First-principles data

When Zn(i)[0] in hexagonal La6RhZn2 (space group P-62m) (simulation box of 27 atoms) is calculated with DFT (PBEsol), the DOS near E_F (about ±0.4 eV) is 1.114 states/eV per atom. We ran r2SCAN+rVV10 on Va(Cd)[0] (next to 6 Te) in monoclinic Pb2CdSeTe2 (space group C2/m) (36-atom cell, chemical potentials of the pure elements) and found that its formation enthalpy is 1.77 eV. We ran DFT (LDA) on orthorhombic lithium zirconate (100) (space group Cmmm) (slab thickness = 6.3 Å) and found that its CBM depth below vacuum is 2.99 eV. When a neutral In-on-P antisite (site 1 of 2) in In3AlP3As (space group Cm) (32-atom cell) is calculated with r2SCAN+D3(BJ)-ATM (remark: doubtful: the moment doesn't fit the electron count, so bands are partly filled on this k-mesh), the M_tot per cell is 1.333 μ_B and the max. atomic spin moment m_s is 0.165 μ_B. We ran MACE-MPA-0 (machine-learned potential) on Ru2Ir (space group P-3m1) and found that its volume is 14.1 Å^3/atom. When the (11-20) surface of CdZn3Se2Te2 (space group P3m1) (6.3 Å film) is calculated with hybrid DFT (HSE06), the average nearest-neighbour interatomic distance is 2.500 angstrom, the slab thickness d between the centres of the outermost atoms is 5.048 angstrom and the min. internuclear distance is 2.389 angstrom. We ran DFT (PBEsol) on a (110) film of CaMgY2 (about 8 Å thick (on the ordered crystal's own axes), with Na for the outermost Ca) and found that its computed energy band gap is 0.00 eV. When Se(S) in monoclinic tin monosulfide (space group P2_1/m) (1 out of 16) is calculated with rVV10, the computed max. energy gap near E_F is 0.539 eV and the computed occupied-unoccupied gap is 0.539 eV. As measured, undoped SnS (phase not stated) has a band gap of 1.1 eV (indirect, bulk).